Formula; System; Theory; Remark; Result
reaction HCOOH* → HCO* + OH* on Ru(0001) precovered with 1.3 PhEt per nm²; 1.59 nm² cell, PhEt: ethylbenzene; optB88-vdW//rev-vdW-DF2; "the same calculation in rev-vdW-DF2 missed its lab check on clean surfaces' barriers; any barrier to entering the layer is left out"; transition-state energy referenced to the vapor-phase reactant -0.61 eV
reaction Mo(CH2CHCH2)Cp(CO)2* → Mo(CH2CHCH2)Cp(CO)* + CO* on Mo(110) precovered with 1.7 CH2CHCH2 per nm²; surface cell area 1.75 nm²; rev-vdW-DF2; this method missed its lab check on clean surfaces' barriers; "transition-state energy referenced to the vapor-phase reactant -4.64 eV; coverage-induced shift of the transition-state energy from its clean-surface value, both relative to the gas phase 0.15 eV"
bond-breaking step N2H4* → NH2NH* + H* on chlorine-precovered rhodium (111), 4.0 Cl nm⁻²; surface cell area 1.01 nm²; optB88-vdW//rev-vdW-DF2; "the same calculation in rev-vdW-DF2 missed its lab check on clean surfaces' barriers; any barrier to entering the layer is left out"; transition-state energy referenced to the vapor-phase reactant -0.54 eV